Computed values

Ni3V2O8 (Cmce), In substituting for Ni (site 2 of 2), 1 in 6; r2SCAN+rVV10; net spin moment of the cell: 9 μB; largest spin moment on one atom: 1.600 μB
Mn₂Ga₂Sn (P3̄m1), (0001) facet, film 5.0 angstroms in thickness; PBEsol+DMFT; largest lasting moment of a d shell in the paramagnet: 3.355 μB; largest instantaneous moment of a d shell: 3.518 μB
MgAl2O4 (Cmcm), Pd substituting for Al, 1 in 12; HSE; calculated widest gap near the Fermi level: 2.445 eV; calculated gap between filled and empty levels: 2.316 eV; net spin moment of the cell: 1 μB; largest spin moment on one atom: 0.609 μB
Ga₄BiSb₃ (P4̄3m); HSE (remark: doubtful: it includes the strain energy of another functional's geometry); formation energy: -0.19 eV per atom